Task: estimate the LAK on r2SCAN geometries result for an O atom (bonded to 1 In and 3 Zn; 2.92 Å from the defect) at interstitial H (charge -1; as a hydroxyl; nearest metals Zn at 2.5 Å, Zn at 2.5 Å, In at 2.7 Å, In at 2.9 Å and Zn at 3.0 Å) in a-InZnO (In:Zn = 1:2) (remark: such values missed their lab check; a learned potential made the glass; it may ionize in a larger cell; metals trap two of the electrons, and in HSE06 such forms are almost never as stable as charge +1; includes a lasting rearrangement of the glass).
Answer: C_Q(¹⁷O) 2.98 MHz

Task: estimate the r2SCAN with semicore states result for an O atom (bonded to 1 In, 2 Ga and 1 Zn at 1.94 to 2.10 Å) (the lower in coupling of 2 such) in non-crystalline In–Ga–Zn oxide with [In]:[Ga]:[Zn] = 1:2:1 (pristine, quenched model 8) (remark: such values missed their lab check; a learned potential made the glass).
Answer: C_Q(¹⁷O) -2.47 MHz